| Compound | Space group | Case | Theory | Remark | log₁₀ c_v for 50% I trapping at 100 °C (c_v in vacancies per host atom) | log₁₀ c_v for 50% I trapping at 400 °C (c_v in vacancies per host atom) | log₁₀ c_v for 50% I trapping at 800 °C (c_v in vacancies per host atom) |
|---|---|---|---|---|---|---|---|
| NTi | Fm-3m, #225 | iodine trapped by the titanium vacancy | r2SCAN+rVV10 on rescaled r2SCAN geometries | not checked against measurements; the small cell strains the interstitial, raising its energy | -68.3 | -38.0 | -23.9 |
| Cu | Fm-3m | I trapped at a vacancy | r2SCAN+rVV10 on rescaled r2SCAN geometries | not checked against measurements; the small cell strains the interstitial, raising its energy | -63.3 | -34.5 | -21.2 |
| Ir | Fm-3m | I trapped at a vacancy | PBEsol on rescaled r2SCAN geometries | not checked against measurements; the small cell strains the interstitial, raising its energy | -140.4 | -78.4 | -49.7 |